Computed values

transition-state theory on optB88-vdW//r²SCAN+rVV10 predicts that the reaction Ru(dmbd)(CO)3 → Ru(dmbd)(CO)2* + CO (Ru(dmbd)(CO)3 = tricarbonyl(2,3-dimethylbutadiene)ruthenium) at a full inhibitor layer of acetic acid (bound by AcOH + OH* → C2H3O2* + H2O; 3.4 per nm²), less one molecule per cell, on amorphous SiO2 with 4.1 OH per nm² (1.45 nm² cell, gas at 10 Pa) (remark: not checked against measurements; one patch of a glass that a learned potential made; the slab has a lower form; with estimated vibrations) has a log₁₀ of the net reaction rate per surface site (s⁻¹) at 150 °C, side reactions ignored of -11.8, a log₁₀ of the net reaction rate per surface site (s⁻¹) at 250 °C, side reactions ignored of -9.8 and a log₁₀ of the net reaction rate per surface site (s⁻¹) at 350 °C, side reactions ignored of -8.5.
transition-state theory on rev-vdW-DF2//r²SCAN+rVV10 gives the reaction Mo(CO)6 → Mo(CO)5* + CO at a full inhibitor layer of trichloro(propyl)silane (bound by Si(nPr)Cl3 + H* → SiC3H7Cl2* + HCl; 2.6 per nm²), less one molecule per cell, on amorphous Si3N4 with surface densities of 4.3 NH2 and 4.3 NH per nm² (1.16 nm² supercell, gas pressure 10 Pa) (remark: not checked against measurements; its edge-sharing tetrahedra may be unusually reactive; one patch of a glass that a learned potential made; the slab has a lower form; with estimated vibrations) a log₁₀ of the net reaction rate per surface site (s⁻¹) at 150 °C, side reactions ignored of -19.9, a log₁₀ of the net reaction rate per surface site (s⁻¹) at 250 °C, side reactions ignored of -16.2 and a log₁₀ of the net reaction rate per surface site (s⁻¹) at 350 °C, side reactions ignored of -13.6.